{"formula": "amorphous InGaZnO4 (cooled at 3 K/ps)", "case": "Ga atom (bonded to 4 O; 3.61 Å from the defect) at interstitial H (charge +1; as a hydroxyl; nearest metals Zn at 2.4 Å, Zn at 2.5 Å, In at 2.6 Å, Ga at 2.9 Å and In at 3.0 Å)", "xc": "r2SCAN", "remark": "not checked against measurements; a learned potential made the glass; includes a lasting rearrangement of the glass; without the cell's charged background, about 0.2 eV higher per unit of positive charge; with the core hole its sign may differ", "initial-state contribution to the Ga 1s binding energy shift from the average over Ga atoms in the defect-free film [eV]": 0.00, "initial-state gallium 1s core-electron binding energy minus that of the same atom without the defect [eV]": 0.13}